Computed values

| compound | case | theory | number of nitrogen vacancies remaining | number of silicon vacancies remaining | residual misplaced atom count (interstitial, shifted or anti-site) | N_repl (same-species replacements) | final PKA distance d_final from its starting site [Å] |
|---|---|---|---|---|---|---|---|
| silicon nitride (Si3N4) | N primary knock-on atom (PKA), β-Si3N4 structure, on a threefold axis, 3-fold coordinated by Si, 182-atom supercell at 0 K, PKA direction [-0.96 1 -0.04 0.97], 15° from the nearest bond direction, impact parameter 0.5 Å with the Si atom 1.7 Å ahead, single trajectory at a PKA energy of 42.8 eV | r2SCAN molecular dynamics | 1 | 0.00 | 1 | 0.00 | 2.1 |